Computed values

According to r2SCAN, CsCl-type HgMn [Pm-3m] has a real part of the dielectric function at 633 nm of -3.0 and an imaginary part of the dielectric function at 633 nm of 9.4.

According to r2SCAN, monoclinic GaPd2Mg2 [C2/c] has a real part of the dielectric function at 633 nm of -10 and an imaginary part of the dielectric function at 633 nm of 17.

At the r2SCAN+rVV10 level, tetragonal MgLa2Sb4 [P-4m2] shows a real part of the dielectric function at 633 nm of 8.7 and an imaginary part of the dielectric function at 633 nm of 9.4.

At the r2SCAN level, hexagonal Zn6Sc2Y [P6/mmm] shows a real part of the dielectric function at 633 nm of -6.6 and an imaginary part of the dielectric function at 633 nm of 12.

At the r2SCAN level, trigonal GaIn2Ca3 [P-3m1] shows a real part of the dielectric function at 633 nm of -12 and an imaginary part of the dielectric function at 633 nm of 11.

According to r2SCAN, monoclinic NiTaCsS3 [P2_1/m] has a real part of the dielectric function at 633 nm of 7.4 and an imaginary part of the dielectric function at 633 nm of 4.9.

According to r2SCAN, cubic AlPtNiMn [F-43m] has a real part of the dielectric function at 633 nm of -1.3 and an imaginary part of the dielectric function at 633 nm of 10.

According to r2SCAN, monoclinic Bi2Pt3S2 [C2/m] has a real part of the dielectric function at 633 nm of 2.6 and an imaginary part of the dielectric function at 633 nm of 19.

According to r2SCAN, cubic SnRuCoMg [F-43m] has a real part of the dielectric function at 633 nm of -4.1 and an imaginary part of the dielectric function at 633 nm of 17.

According to r2SCAN, orthorhombic Al3Sr2Si4 [Cmce] has a real part of the dielectric function at 633 nm of 1.1 and an imaginary part of the dielectric function at 633 nm of 32.

At the r2SCAN level, orthorhombic GaNi4Ca [Cmmm] shows a real part of the dielectric function at 633 nm of -6.0 and an imaginary part of the dielectric function at 633 nm of 19.

At the r2SCAN level, orthorhombic BiAg5Pd6 [Immm] shows a real part of the dielectric function at 633 nm of -8.3 and an imaginary part of the dielectric function at 633 nm of 17.

According to r2SCAN, tetragonal Pt4NiFe4 [I4/mmm] has a real part of the dielectric function at 633 nm of -2.7 and an imaginary part of the dielectric function at 633 nm of 27.

According to r2SCAN, La2Pt4CuSb3 [P-4m2] has a real part of the dielectric function at 633 nm of 4.0 and an imaginary part of the dielectric function at 633 nm of 16.

According to r2SCAN, tetragonal PdNiGe [P4/nmm] has a real part of the dielectric function at 633 nm of -1.7 and an imaginary part of the dielectric function at 633 nm of 18.

At the r2SCAN level, hexagonal Sn2Fe3Ge [P6/mmm] shows a real part of the dielectric function at 633 nm of -1.3 and an imaginary part of the dielectric function at 633 nm of 16.